| Crystal | Space group | Theory | VB effective density of states at 300 K [cm⁻³] | Separation of the two highest valence bands in the VBM spin channel [eV] | Energy spacing ΔE between the α- and β-spin valence-band tops [eV] |
|---|---|---|---|---|---|
| FeSe4V2 | No. 8 | DFT-r2SCAN | 7.1e+19 | 0.11 | 0.08 |
| Cr4InNaS8 | No. 216 | DFT-r2SCAN | 7.4e+20 | 0.00 | 0.24 |
| RaS3V | No. 36 | DFT-r2SCAN | 2.3e+20 | 0.00 | 0.66 |
| C8H14CuN4O8 | No. 14 | r2SCAN+rVV10 | 9.2e+20 | 0.00 | 0.30 |
| RbHgPd2F8 | P-1 | DFT-r2SCAN | 2.8e+20 | 0.32 | 0.50 |
| CaLaMnO6Sn | No. 1 | r2SCAN+U | 2.2e+19 | 0.30 | 1.49 |
| BHO9P2RbV | No. 14 | r2SCAN+U | 4.7e+20 | 0.00 | 1.90 |
| CrKSe2 | No. 160 | DFT-r2SCAN | 1.9e+20 | 0.00 | 0.12 |